- tungsten diffusion along the (11-23)[1-100] symmetric tilt grain boundary in hexagonal close-packed ruthenium: GGA-PBEsol (remark: the same calculation in r2SCAN missed its lab check) migration barrier of the W_Ru–V_Ru complex in the [1-100] direction 1.36 eV, migration barrier of the W_Ru–V_Ru complex in the [11-2-2] direction 1.36 eV, migration activation energy E_m of interstitial(cy) W parallel to [1-100] 1.05 eV